Simulation summary

Q: What does PBEsol+DMFT at 600 K with no U on the anions, paramagnetic, from the conductivity under 0.5 eV give for CaLa2CoO6 (R-3) (remark: as a metal, which may be false)?
A: The plasma energy from the DMFT conductivity integrated up to 0.5 eV is 0.42 eV.

Task: estimate the r2SCAN+DMFT at 600 K with a fixed double counting, paramagnetic, from the conductivity under 0.5 eV result for ScCo (Pm-3m) (double counting: fixed, bands: r2scan, kelvin: 600, wavelength: 5000).
Answer: plasma energy from the DMFT conductivity integrated up to 0.5 eV 4.45 eV

Q: What does r2SCAN+DMFT at 600 K with no U on the anions, paramagnetic, from the conductivity under 0.5 eV give for ζ-Ti<sub>4</sub>N<sub>3</sub> (double counting: following, bands: r2scan, kelvin: 600, wavelength: 5000)?
A: The plasma energy from the DMFT conductivity integrated up to 0.5 eV is 4.05 eV.

Q: What does r2SCAN+DMFT at 600 K with a fixed double counting, paramagnetic, from the conductivity under 0.5 eV give for Zr2MnB2 (P4/mbm)?
A: The plasma energy from the DMFT conductivity integrated up to 0.5 eV is 3.68 eV.

Task: estimate the r2SCAN+DMFT at 600 K with no U on the anions, paramagnetic, from the conductivity under 0.5 eV result for Ti<sub>4</sub>O<sub>7</sub> (P-1).
Answer: plasma energy from the DMFT conductivity integrated up to 0.5 eV 2.01 eV

Task: estimate the r2SCAN+DMFT at 600 K with a fixed double counting, paramagnetic, from the conductivity under 0.5 eV result for Y2FeAl3 (R-3m).
Answer: plasma energy from the DMFT conductivity integrated up to 0.5 eV 3.92 eV

Q: What does r2SCAN+DMFT at 600 K with a fixed double counting, paramagnetic, from the conductivity under 0.5 eV give for ScMn<sub>2</sub>Ga<sub>5</sub> (I4/mmm)?
A: The plasma energy from the DMFT conductivity integrated up to 0.5 eV is 3.88 eV.

Task: estimate the r2SCAN+DMFT at 600 K with no U on the anions, paramagnetic, from the conductivity under 0.5 eV result for Ti<sub>3</sub>CN<sub>2</sub> (P-3m1) (double counting: following, bands: r2scan, kelvin: 600, wavelength: 5000).
Answer: plasma energy from the DMFT conductivity integrated up to 0.5 eV 6.28 eV

Q: What does r2SCAN+DMFT at 600 K with no U on the anions, paramagnetic, from the conductivity under 0.5 eV give for NiTi<sub>6</sub>N<sub>4</sub> (Cmcm)?
A: The plasma energy from the DMFT conductivity integrated up to 0.5 eV is 4.00 eV.

Task: estimate the r2SCAN+DMFT at 600 K with a fixed double counting, paramagnetic, from the conductivity under 0.5 eV result for MnCo<sub>3</sub>Si<sub>4</sub> (R3).
Answer: plasma energy from the DMFT conductivity integrated up to 0.5 eV 2.72 eV

Q: What does r2SCAN+DMFT at 600 K with a fixed double counting, paramagnetic, from the conductivity under 0.5 eV give for Mn<sub>7</sub>Fe (Im-3m) (double counting: fixed, bands: r2scan, kelvin: 600, wavelength: 5000)?
A: The plasma energy from the DMFT conductivity integrated up to 0.5 eV is 4.53 eV.

Task: estimate the r2SCAN+DMFT at 600 K with a fixed double counting, paramagnetic, from the conductivity under 0.5 eV result for Nb2Mn3Al (P63/mmc).
Answer: plasma energy from the DMFT conductivity integrated up to 0.5 eV 4.14 eV